Calculated properties

crystal & space group & system & method & remark & result \\
\hline
hydroxyl-terminated MgO(111) with 13.1 bridging OH groups per square nanometer & - & Si atom (in SiH2; bonded to 2 H, and to 2 O of the surface) of reacted SiH2Cl2 (split into SiH2 (on O) and 2 × Cl (with no bond to the surface)), surface concentration Γ = 1.09 nm⁻² & PBEsol ΔSCF on r2SCAN+rVV10 geometries & its lab check passed, but had no case like this; other products may be lower & Si 2p3/2 BE (vs. E_vac of the adsorbate-free surface, one-point calibration to experiment) 104.62 eV \\
In-Ga-O in the amorphous phase (In:Ga at. ratio 1:5) & - & Ga atom (bonded to 4 O; 3.65 Å from the defect) at an O vacancy (charge +2; the missing O was bonded to 2 Ga; nearest metals Ga at 2.7 Å, Ga at 2.7 Å, Ga at 2.9 Å, Ga at 2.9 Å and Ga at 3.4 Å) & DFT (r2SCAN) & such values missed their lab check; a learned potential made the glass; includes a lasting rearrangement of the glass & C_Q(⁷¹Ga) -11.9 MHz; EFG asymmetry parameter η 0.64 \\
HfZrO4 & Pc & La on Zr's site next to N on O's site, an ordered alloy, in its lowest form at each charge & hybrid DFT (HSE06) & the supercell may bias an open shell's anisotropy; its two charges lie on unlike sites or axes; not checked against measurements & CTL (+2/+1) referenced to the valence band edge, cell volume changed hydrostatically by +1.5% 1.856 eV; ε(+2/+1) − E_VBM at -2% biaxial (001) strain 1.633 eV; ε(+2/+1) − E_VBM at +2% biaxial (001) strain 1.995 eV; CTL (+2/+1) referenced to the valence band edge at +1% strain, uniaxial loading along [100] 1.796 eV \\
bare bixbyite In2O3(111) & - & ligand transfer O* + SOF2 → O-SOF* + F*, which hands F to a top In atom (originally bonded to 5 O), 1.78 nm² cell & rev-vdW-DF2//r2SCAN+rVV10 & not checked against measurements; a halogen has also taken the site of a surface O & energy of reaction at the most stable site found, referenced to the separated reactants -1.80 eV \\
amorphous In-Ga-Zn-O (In:Ga:Zn = 2:3:1) & - & Ga atom (neighbours O at 1.82, 1.84, 1.88 and 2.00 Å; nearest metal Ga at 3.01 Å; 4.82 Å from the defect) at an O vacancy (charge +1; the missing O was bonded to 1 In and 2 Ga; nearest metals Ga at 1.8 Å, In at 2.0 Å, Ga at 2.2 Å, Zn at 3.0 Å and In at 3.2 Å) & DFT (r2SCAN) & not checked against measurements; a learned potential made the glass; this method's Ga and In couplings were 30 to 70% too small in two measured radicals; the isotropic part lacks core polarization; this form is never the stable one in HSE06 & isotropic hyperfine parameter for ⁶⁹Ga 56.3 MHz; smallest-magnitude principal component of the ⁶⁹Ga HFC tensor 53.8 MHz; principal value of A(⁶⁹Ga) with the second-largest magnitude 54.1 MHz; largest-magnitude ⁶⁹Ga A-tensor principal component 61.0 MHz \\
c-elemental silicon & - & substitutional S adjacent to substitutional Zn (S_Si–Zn_Si), charge +1, spin 1/2, about Cs symmetry, nucleus: Zn with 3 Si at 2.34 to 2.41 Å and 1 S at 2.59 Å, part of the defect, 2.41 Å from the atom with the most spin & r2SCAN on HSE06 geometries & probably depends on the cell's size; the sign means little, as η is near 1 & eQV_zz/h (⁶⁷Zn) -36.1 MHz \\
In-Zn-O in the amorphous phase (In:Zn at. ratio 5:1) & - & Zn atom (neighbours O at 2.01, 2.02, 2.03, 2.11 and 2.35 Å; nearest metal In at 2.84 Å), defect-free, melt-quenched sample 4 & LAK ΔSCF on r2SCAN geometries & not checked against measurements; a learned potential made the glass & Zn 2p core-level shift (CLS) from the mean Zn binding energy in the pristine film 0.32 eV \\
boron nitride (BN) & F-43m & Re replacing B (Re_B) & hybrid DFT (HSE06) & this charge state isn't settled & nearest-neighbor Re-N distance (charge state +2) 1.82 Å; Re displacement from the ideal lattice site, charge state +2 0.03 Å; nearest-neighbor Re-N distance (charge state +1) 1.84 Å; Re displacement from the ideal lattice site, charge state +1 0.02 Å; nearest-neighbor Re-N distance (charge state 0) 1.87 Å; Re displacement from the ideal lattice site, charge state 0 0.01 Å \\
diamond (Fd-3m) with In on 3.12% of the C sites (5.5×10²¹ cm⁻³) & - & periodic array of neutral dopants, at the undoped r2SCAN lattice, no spin-orbit coupling & HSE06 on r2SCAN geometries & not checked against measurements; its carriers are neither clearly free nor bound; the valence band edge is ill-defined & calculated Ē(In p, gap) − EV 0.65 eV; calculated low-energy edge of the In p gap level, E − EV 0.52 eV; calculated indium p gap-level top above the VBM 0.71 eV; electron occupancy of the In p-derived defect level in the gap 100 %; fraction of the In p level in the band gap residing on In 27 % \\
the gas-phase protolysis NiHCl + H2 → NiH2 + HCl & - & - & collision-limit rate theory on CCSD(T)//ωB97X-D3(BJ) & the same calculation in ωB97M-V missed its lab check on rates; no saddle was found, and the real rate may be far lower; a large T1 diagnostic; a ground state's spin is unsure; one step's saddle wasn't found in DFT & upper bound on log10 k_HPL at 100 °C (k in cm³/molecule/s) -28.7; upper bound on log10 k_HPL at 200 °C (k in cm³/molecule/s) -24.5; upper bound on log10 k_HPL at 300 °C (k in cm³/molecule/s) -21.7; upper bound on log10 k_HPL at 400 °C (k in cm³/molecule/s) -19.8 \\
wurtzite aluminium nitride & - & Ca replacing Al adjacent to Ca replacing Al (Ca_Al–Ca_Al), charge +1, spin 3/2, about C1 symmetry, nucleus: N with 3 Al at 1.90 to 1.94 Å and 1 Ca at 2.22 Å, 3.82 Å from the atom with the most spin & DD-PBE0 on HSE06 geometries & the ground state is unsure & a_iso(¹⁴N) 7.48 MHz; nitrogen-14 anisotropic hyperfine parameter (A∥ − a)/2 11.9 MHz; e²Qq/h (¹⁴N) 5.19 MHz; spin density integrated over the atom's Voronoi cell 0.752 electrons \\
the gas-phase abstraction CoCl2 + SiCl3 → CoCl + SiCl4 & - & - & ωB97M-V//ωB97X-D3(BJ) & this method missed its lab check on transition metals' reaction enthalpies & ΔrH(298 K) -72.9 kJ/mol; free enthalpy of reaction ΔrG at 100 °C and 1 bar -62.0 kJ/mol; free enthalpy of reaction ΔrG at 200 °C and 1 bar -59.6 kJ/mol; free enthalpy of reaction ΔrG at 300 °C and 1 bar -57.3 kJ/mol; free enthalpy of reaction ΔrG at 400 °C and 1 bar -55.1 kJ/mol \\
bare (110)-oriented molybdenum surface & - & ordered monolayer of the phosphonic acid C11H26NO3P (R-PO(OH)2 → RPO3H* + ½ H2, R = 11-aminoundecyl), molecules packed at 3.58 per nm², 1 to a cell & rev-vdW-DF2 & not checked against measurements & average reaction energy per adsorbate (uncoated surface and gas as reference, negative = favourable) -3.61 eV; energy change per unit area on reaction of the gas with the uncoated surface (negative if energy is released) -12.9 eV/nm²; φ (uncoated substrate) 4.86 eV \\
clean Ag(111) surface after uptake of 6.9 S atoms/nm² & - & 0.86 nm² surface cell & r2SCAN+rVV10 & a rebuilt layer, which a real surface needn't reach; from a provisional projection & mean S-Ag ICOHP for added S bonded to 7 Ag -0.90 eV; average S–Ag ICOBI of added S atoms coordinated to 7 Ag 0.15 \\
reaction CCCC* → 2 C2* on Sc/Si-terminated ScSi(010) (axes c < a < b) & - & - & RPBE//rev-vdW-DF2 & - & forward activation barrier from the adsorbed reactant 1.05 eV \\
alpha-gallium(III) nitride & - & Zn replacing Ga adjacent to a F interstitial (Zn_Ga–Fᵢ), charge -1, spin 1/2, about Cs symmetry, nucleus: Zn with 3 N at 1.95 to 2.02 Å and 1 F at 1.96 Å, part of the defect, 2.91 Å from the atom with the most spin & DD-PBE0 on HSE06 geometries & the isotropic part lacks core polarization & a_iso(⁶⁷Zn) -2.70 MHz; axial hyperfine parameter b(⁶⁷Zn) (where A∥ = a + 2b) 0.31 MHz \\